ordered ZnSe0.25S0.25Te0.5 (No. 111); LDA (remark: doubtful: it includes the strain energy of another functional's geometry); ΔH_mix relative to Zn2SeTe (P-4m2) and Zn2STe (P-4m2): 1.418 meV atom⁻¹